Calculated properties

hydroxylated ($\bar{1}$11) surface of monoclinic HfO$_2$ with 2.3 terminal OH/nm² and 2.3 bridging OH/nm², band of the O-H stretch of OH bonded to Hf (one mode per cell) at the reacting site before the step O-H* + SiMe3(NMe2) → O-SiMe3* + HNMe2, 1.3 nm² cell | rev-vdW-DF2 (remark: not checked against measurements) | infrared intensity per cell for polarization perpendicular to the surface 12 km/mol